a shorted capacitor of polar (Pca21) ZrO2 (001) between Al(110) electrodes (8 cation planes thick, fcc Al strained to fit the film, abrupt single-domain model, polarization counted from cubic fluorite, polarized from bottom to top, with one O moved from the film's outermost layer into the electrode at the bottom interface, one per 80 Å², neutral cell, planes counted from the interface that the polarization points away from) was studied in r2SCAN+rVV10 (remark: not checked against measurements; the electrode is strained by up to 6.5%; an electrode reconstructed), where its out-of-plane polar cation-anion offset in cation plane 2 equals 0.29 Å, its out-of-plane polar cation-anion offset in cation plane 3 equals 0.29 Å, its out-of-plane polar cation-anion offset in cation plane 4 equals 0.30 Å, its out-of-plane polar cation-anion offset in cation plane 5 equals 0.30 Å, its out-of-plane polar cation-anion offset in cation plane 6 equals 0.30 Å and its out-of-plane polar cation-anion offset in cation plane 7 equals 0.31 Å. A surface Ru atom (bonded to 9 Ru, and to Br of the adsorbate; 1.2 Å below the adsorbate-free surface's top heavy atom; one of 3 alike) beside intact adsorbed SiBr4 on Ru(0001) with a quarter monolayer of atomic oxygen adsorbed at hcp hollows in a (2×2) arrangement (θ = 0.99 nm⁻²) was studied in PBEsol ΔSCF on r2SCAN+rVV10 geometries (remark: its lab check passed, but had no case like this; at best metastable, as a reacted form is lower), where its core-level Ru 3d5/2 binding energy (from the Fermi level, calibrated to one measured line) equals 279.66 eV and its core-level Ru 3d5/2 binding-energy shift (relative to the substrate's own line) equals -0.33 eV. Within LDA on r2SCAN+rVV10 geometries, a ferroelectric o-phase (Pca21) ZrO2 (111) layer between two grounded Ru (0001) contacts (6 cation planes thick, hcp Ru strained to fit the film, abrupt single-domain model, polarization counted from cubic fluorite, with 1 O added for each outermost cation at its top interface) (remark: not checked against measurements) is found to have a difference between the polarities in the two interfaces' mean electron barrier (polarized up minus down) of -0.28 eV and an energy difference between the polarities (polarized up minus down) of -0.43 J/m². The Co impurity on the (111) surface of platinum (space group Fm-3m, #225) (vicinal (332) face without reconstruction, 12.8 Å terraces separated by close-packed B ledges (triangular microfacets), one ledge-attached Co adatom per 8.3 Å of ledge) was studied in GGA-PBEsol (remark: converged only to about 0.04 eV), where its change in the work function from the clean surface's equals -0.15 eV. Within GGA-PBEsol, randomly placed I atoms on W sites in W (space group Im-3m) (6.0 per 100 lattice sites) is found to have a density of states at the Fermi level of 0.48 states/(eV atom). Within r2SCAN+rVV10//rev-vdW-DF2, the reaction Ir(MeCp)(chd)* → Ir(cyclo[C(CH2)CHCHCHCH])(chd)* + H* on Ir(111) precovered with 5.6 CO per nm² (1.61 nm² cell, chd: 1,3-cyclohexadiene) (remark: the same calculation in rev-vdW-DF2 missed its lab check on clean surfaces' barriers; it binds differently on the clean surface) is found to have an energy of the transition state less that on the clean surface, both relative to the gas of 0.24 eV. Within GGA-PBEsol, the band of the symmetric N-H stretch of weakly hydrogen-bonded NH2 bonded to Hf and Si (one mode per cell) at the reacting site after the step N-H* + HfCl4 → N-HfCl3* + HCl on alpha-cristobalite SiO2 (101) surface carrying 4.9 × 10¹⁴ NH2/cm² (simulation cell of 1.6 nm²) (remark: such values missed their lab check in r2SCAN+rVV10; one of several forms of this termination; the product may have lower forms) is found to have a harmonic wavenumber of 3259 cm-1. The P_In–Mg_In complex in zinc-blende indium monophosphide (space group F-43m, #216) (charge -1, C1 symmetry, local vibrational mode: the 5th highest of 14 found about its light atoms, mostly of atoms other than the defect's P and Mg, in a phonon gap) was studied in r²SCAN (remark: further local modes may be missing), where its share of the mode's kinetic energy (on a P 2.26 Å from the defect's P) equals 0.45, its share of the mode's kinetic energy (on a P 2.28 Å from the defect's P) equals 0.18, its share of the mode's kinetic energy (on a P 2.23 Å from the defect's P) equals 0.05 and its share of the mode's kinetic energy (on a nearby P) equals 0.02.